Calculated properties

Compound & Symmetry & Functional & Result \\
\hline
Ag1 Se1 Te1 & R3m & r²SCAN+rVV10 & interband ε2 (0.5 eV) 12; interband ε2 (0.75 eV) 9.4; interband ε2 (1 eV) 6.5; interband ε2 (1.25 eV) 7.2; interband ε2 (1.5 eV) 7.7; interband ε2 (2 eV) 7.2 \\
Ca2 Cd1 Pt2 & Immm & r2SCAN & interband ε2 (0.5 eV) 20; interband ε2 (0.75 eV) 21; interband ε2 (1 eV) 20; interband ε2 (1.25 eV) 12; interband ε2 (1.5 eV) 9.9; interband ε2 (2 eV) 12 \\
Ir3 La2 Pt1 Sb4 & P-4m2 & r2SCAN & interband ε2 (0.5 eV) 58; interband ε2 (0.75 eV) 31; interband ε2 (1 eV) 19; interband ε2 (1.25 eV) 17; interband ε2 (1.5 eV) 16; interband ε2 (2 eV) 11 \\
Al1 As3 Ni12 & P4/mmm & r2SCAN & interband ε2 (0.5 eV) 37; interband ε2 (0.75 eV) 37; interband ε2 (1 eV) 35; interband ε2 (1.25 eV) 59; interband ε2 (1.5 eV) 61; interband ε2 (2 eV) 25 \\
In3 Ni1 Pt2 Y3 & P-62m & r2SCAN & interband ε2 (3 eV) 12; interband ε2 (5 eV) 7.7 \\
Mg2 Pt1 Sr2 & C2/c & r2SCAN & interband ε2 (0.5 eV) 76; interband ε2 (0.75 eV) 46; interband ε2 (1 eV) 29; interband ε2 (1.25 eV) 24; interband ε2 (1.5 eV) 17; interband ε2 (2 eV) 9.5 \\
Ag1 In5 Mg4 & P4/mmm & r2SCAN & interband ε2 (0.5 eV) 97; interband ε2 (0.75 eV) 40; interband ε2 (1 eV) 21; interband ε2 (1.25 eV) 29; interband ε2 (1.5 eV) 25; interband ε2 (2 eV) 29 \\
NiIrGa2 & P4/mmm & r2SCAN & interband ε2 (0.5 eV) 59; interband ε2 (0.75 eV) 20; interband ε2 (1 eV) 18; interband ε2 (1.25 eV) 28; interband ε2 (1.5 eV) 24; interband ε2 (2 eV) 12 \\
Ge1 Rh1 Zr1 & P-62m & r2SCAN & interband ε2 (0.5 eV) 43; interband ε2 (0.75 eV) 26; interband ε2 (1 eV) 23; interband ε2 (1.25 eV) 26; interband ε2 (1.5 eV) 25; interband ε2 (2 eV) 19 \\
MgGa2Al6 & C2/m & r2SCAN & interband ε2 (0.5 eV) 260; interband ε2 (0.75 eV) 117; interband ε2 (1 eV) 62; interband ε2 (1.25 eV) 42; interband ε2 (1.5 eV) 38; interband ε2 (2 eV) 27 \\
dinickel germanide & P4/nmm & r2SCAN & interband ε2 (3 eV) 9.2; interband ε2 (5 eV) 9.2 \\
Ca1 Ga4 Rh1 & Pmma & r2SCAN & interband ε2 (0.5 eV) 36; interband ε2 (0.75 eV) 22; interband ε2 (1 eV) 16; interband ε2 (1.25 eV) 18; interband ε2 (1.5 eV) 24; interband ε2 (2 eV) 34 \\